DFT results

DD-PBE0 on HSE06 geometries run on 4H-SiC, H(i)-Ga(Si) complex, 4H polytype, charge -1, spin 1/2, on the quasi-cubic site of Si, about Cs symmetry, nucleus: Si with 4 C at 1.89 to 1.91 Å and 1 H at 2.00 Å, 2.0 Å from the atom with the most spin (remark: this charge is never the stable one) finished: ∫(ρ↑ − ρ↓) dV over the atom's Voronoi cell = 0.016 electrons
hybrid DFT (HSE06) run on sapphire (Al2O3), H(i)-Hf(Al) complex, charge +1, spin 1/2, about C1 symmetry, nucleus: Hf with 1 H at 1.92 Å and 6 O at 1.99 to 2.11 Å, part of the defect, 1.92 Å from the atom with the most spin (remark: this charge is never the stable one) finished: ∫(ρ↑ − ρ↓) dV over the atom's Voronoi cell = 0.076 electrons, integrated s spin density inside the atomic PAW sphere = 0.002 electrons, p-projected spin magnetization within the atom's PAW sphere = 0.008 electrons, d-projected spin magnetization within the atom's PAW sphere = 0.098 electrons
DD-PBE0 on HSE06 geometries run on zinc-blende GaP, Sn(P), charge +1, spin 1, about C3v symmetry, nucleus: P with 4 Ga at 2.34 to 2.38 Å, 3.88 Å from the atom with the most spin, mean of 6 alike (remark: the ground state is unsure) finished: ∫(ρ↑ − ρ↓) dV over the atom's Voronoi cell = 0.069 electrons
r²SCAN on HSE06 geometries run on anatase TiO2 (space group I41/amd, No. 141), Ni(Ti), charge +2, spin 1, about C2 symmetry, nucleus: Ni with 6 O at 1.84 to 1.86 Å, part of the defect, 1.84 Å from the atom with the most spin (remark: a lower, rearranged state exists) finished: ∫(ρ↑ − ρ↓) dV over the atom's Voronoi cell = 0.107 electrons
PBEsol on HSE06 geometries run on baddeleyite-type HfO2, Sc(Hf)-C(O) complex, charge 0, spin 1/2, on the O site with 3 Hf at a mean 2.08 Å, about C1 symmetry, nucleus: Hf with 7 O at 2.03 to 2.23 Å, 3.13 Å from the atom with the most spin finished: ∫(ρ↑ − ρ↓) dV over the atom's Voronoi cell = 0.013 electrons
PBEsol on HSE06 geometries run on C-type Y2O3, N(O)-N(O) complex, charge -1, spin 1/2, about C2 symmetry, nucleus: Y with 5 O at 2.24 to 2.37 Å and 1 N at 2.28 Å, 2.28 Å from the atom with the most spin, mean of 2 alike (remark: this charge is never the stable one) finished: ∫(ρ↑ − ρ↓) dV over the atom's Voronoi cell = 0.000 electrons
hybrid DFT (HSE06) run on Si2N2O (space group Cmc21), vanadium (V, which isn't a vacancy) on Si's site, charge -1, spin 1, about C1 symmetry, nucleus: V with 1 O at 1.81 Å and 3 N at 1.92 to 1.95 Å, part of the defect and with the most spin finished: ∫(ρ↑ − ρ↓) dV over the atom's Voronoi cell = 1.828 electrons, integrated s spin density inside the atomic PAW sphere = 0.013 electrons, p-projected spin magnetization within the atom's PAW sphere = 0.011 electrons, d-projected spin magnetization within the atom's PAW sphere = 1.794 electrons
r²SCAN on HSE06 geometries run on diamond-cubic Ge, vanadium in an interstitial position, at the measured lattice, charge +2, spin 3/2, about Td symmetry, nucleus: Ge with 4 Ge at 2.45 to 2.52 Å and 1 V at 2.86 Å, 2.86 Å from the atom with the most spin, mean of 6 alike finished: ∫(ρ↑ − ρ↓) dV over the atom's Voronoi cell = 0.053 electrons
hybrid DFT (HSE06) run on tetragonal rutile SnO2, Al(Sn)-Al(Sn) complex, charge -1, spin 1/2, about Cs symmetry, nucleus: Sn with 6 O at 2.06 to 2.09 Å, 4.67 Å from the atom with the most spin finished: ∫(ρ↑ − ρ↓) dV over the atom's Voronoi cell = -0.001 electrons
hybrid DFT (HSE06) run on ZrSiO4 (space group I41/amd), vacancy of O next to a vacancy of Si, charge -1, spin 1/2, about C1 symmetry, nucleus: Si with 4 O at 1.62 to 1.63 Å, 5.49 Å from the atom with the most spin (remark: this charge is never the stable one) finished: ∫(ρ↑ − ρ↓) dV over the atom's Voronoi cell = 0.000 electrons
DD-PBE0 on HSE06 geometries run on zircon-type HfSiO4, V(Hf)-P(Si) complex, charge 0, spin 1/2, about C1 symmetry, nucleus: Si with 4 O at 1.61 to 1.70 Å, 1.7 Å from the atom with the most spin (remark: this charge is never the stable one) finished: ∫(ρ↑ − ρ↓) dV over the atom's Voronoi cell = -0.004 electrons
DD-PBE0 on HSE06 geometries run on alpha-quartz SiO2, Cu(i)-Ga(Si) complex, charge +1, spin 1/2, about C1 symmetry, nucleus: Cu with 4 O at 1.85 to 2.37 Å, part of the defect and with the most spin finished: ∫(ρ↑ − ρ↓) dV over the atom's Voronoi cell = 0.841 electrons